First-principles data

formula; system; method; remark; Rice-Wang change in the work of separation per antisite atom (negative if embrittling) (antisite atom on the TiN fracture surface) [eV]
Si substituting for Ti at the coincidence interface of C54 TiSi2(001) with Ti-terminated TiN(111); one antisite atom per 1.38 nm², matched at 7:19 surface cells, rotated by 4.2°, TiN strained by -3.1% and -3.6%, with a the shortest axis and c the longest; GGA-PBEsol; "the same calculation in r2SCAN missed its lab check; an idealized interface, with no sites tried inside the TiN; the host has moments that may be an artifact; the interface was relaxed in a higher electronic state; may depend strongly on the coverage; the conductor would break within itself first"; -0.25